Calculations on the reaction PH3(g) + H* → PH2* + H2(g) (exchange with a surface group; the two bonds swap partners) at a surface Ge atom next to Si on hydrogen-terminated Si(001)-2×1 surface (A = 2.36 nm² per surface cell) with rev-vdW-DF2//r²SCAN+rVV10 (remark: not checked against measurements) yield an adsorption energy before reaction (negative if bound) of -0.20 eV, a reaction energy (from the separated reactants to the separated products) of -0.36 eV, a reaction energy (from the separated reactants to the adsorbed products, before desorption) of -0.39 eV and a desorption energy of the gaseous product of 0.03 eV.

With ωB97M-V//r²SCAN+rVV10 with a CCSD(T) cluster correction, we obtain for the etch step (*CH2)(*O)2SiF + H2O(g) → (*O)2SiF(OH) + *CH3 (H2O breaking the Si-C back bond; CH2 in place of one of the site's O neighbours) on hydroxylated α-cristobalite SiO₂(101) with 4.9 single silanols per nm² (surface area of 1.63 nm² per cell) (remark: not checked against measurements) an adsorption energy before reaction (negative if bound) of -0.53 eV and a reaction energy (from the separated reactants to the product) of -0.08 eV.

With rev-vdW-DF2//r²SCAN+rVV10, we obtain for the reaction O-H* + MgCp2 → O-Mg(C5H5)* + CpH (first ligand exchange) on hydroxylated α-Al2O3(0001), with 15.3 bridging OH per nm² (1.37 nm² cell) (remark: not checked against measurements) an adsorption energy before reaction (negative if bound) of -1.08 eV, a reaction energy (from the separated reactants to the separated products) of -0.38 eV, a reaction energy (from the separated reactants to the separated products, at the best site found) of -1.26 eV, a reaction energy (from the separated reactants to the adsorbed products, before desorption) of -0.96 eV and a desorption energy of the gaseous product of 0.57 eV.

With rev-vdW-DF2//r²SCAN+rVV10, we obtain for the reaction Ga(CH3)3(g) → Ga(CH3)2* + CH3* (dissociative adsorption) at two top atoms that surface each other across a trough (bare Si and bare Si) on otherwise H-terminated Si(110) (A = 1.25 nm² per surface cell) (remark: not checked against measurements) an adsorption energy before reaction (negative if bound) of -0.42 eV and a reaction energy (from the separated reactants to the product) of -2.80 eV.

Calculations on the reaction Pt(MeCp)Me3 → C9H15Pt* + H* (dissociative adsorption) on uncovered Ru(0001) surface (A = 1.01 nm² per surface cell) with rev-vdW-DF2//r²SCAN+rVV10 (remark: not checked against measurements) yield an adsorption energy before reaction (negative if bound) of -1.39 eV, a reaction energy (from the separated reactants to the product) of -1.95 eV and a reaction energy (from the separated reactants to the product, at the best site found) of -2.08 eV.

Calculations on the reaction O-H* + SiMe3(NMe2) → O-SiMe3* + HNMe2 (first ligand exchange) on Ge(100)-(2×1), OH + H on every dimer, non-alternating (all OH on the same side of the dimer row) (A = 1.28 nm² per surface cell) with HSE06-D3(BJ)//r²SCAN+rVV10 (remark: not checked against measurements) yield an adsorption energy before reaction (negative if bound) of -0.86 eV, a reaction energy (from the separated reactants to the separated products) of -0.98 eV, a reaction energy (from the separated reactants to the adsorbed products, before desorption) of -1.34 eV and a desorption energy of the gaseous product of 0.35 eV.

Calculations on the reaction AsH3(g) → AsH2* + H* (dissociative adsorption) at the two atoms of one dimer (bare Si and bare Si) on clean 2×1-reconstructed Si(001) surface with one C impurity just beneath the reaction site (A = 2.36 nm² per surface cell) with rev-vdW-DF2//r²SCAN+rVV10 (remark: not checked against measurements) yield an adsorption energy before reaction (negative if bound) of -0.70 eV and a reaction energy (from the separated reactants to the product) of -2.45 eV.

Calculations on the reaction N-SiH3* + NH2 → N-SiH2* + NH3 (hydrogen abstraction by a radical; following N-H* + SiH3(NiPr2) → N-SiH3* + HNiPr2; the grafted Si is bonded to one NH of the surface) on β-Si₃N₄(0001) with NH₂ at 6.0 × 10¹⁴ cm⁻² and NH at 6.0 × 10¹⁴ cm⁻² (in-plane supercell area of 1.50 nm²) with HSE06-D3(BJ)//r²SCAN+rVV10 with a ωB97M-V cluster correction (remark: not checked against measurements; no other adsorption site was searched) yield an adsorption energy before reaction (negative if bound) of -0.10 eV.

Calculations on the etch step *Hf + *NH2 + HCl(g) → *Hf-Cl + NH3(g) (HCl turning NH2 into NH3) on aminated m-HfO₂(001) with 3.8 bridging NH₂ and 3.8 bridging OH per nm² (surface area of 1.06 nm² per cell) with ωB97M-V//r²SCAN+rVV10 (remark: not checked against measurements; the surface is metastable, as it has a lower form) yield an adsorption energy before reaction (negative if bound) of -0.26 eV, a reaction energy (from the separated reactants to the separated products) of -0.18 eV, a reaction energy (from the separated reactants to the separated products, at the best site found) of -0.57 eV and a reaction energy (from the separated reactants to the adsorbed products, before desorption) of -1.45 eV.

Calculations on the reaction NH3(g) + H* → NH2* + H2(g) (exchange with a surface group; the molecule's H atom bonds to the surface group's H atom, and the rest of the molecule stays on the surface) at a surface Ga atom on otherwise clean GaN(11-20) surface (A = 1.14 nm² per surface cell) with ωB97M-V//r²SCAN+rVV10 (remark: not checked against measurements) yield an adsorption energy before reaction (negative if bound) of -1.89 eV, a reaction energy (from the separated reactants to the separated products) of -0.12 eV, a reaction energy (from the separated reactants to the adsorbed products, before desorption) of -0.22 eV and a desorption energy of the gaseous product of 0.10 eV.